clean β2(2×4)-reconstructed InAs(001), reaction PH2C(CH3)3(g) → PHC(CH3)3* + H* (dissociative adsorption) at the two atoms of one dimer (bare As and bare As), the dimer is a top one, 2.96 nm² cell / r2SCAN+rVV10 / new P-As bond length in the product 2.32 Å / new H-As bond length in the product 1.51 Å
clean AlAs(001)-c(4×4)β, reaction PH3(g) → PH2* + H* (dissociative adsorption) at the two atoms of one dimer (bare As and bare As), the dimer is the middle one of its block, 1.28 nm² cell / r2SCAN+rVV10 (remark: other bonds change too) / newly formed P–As bond distance in the final state 2.42 Å / newly formed H–As bond distance in the final state 1.52 Å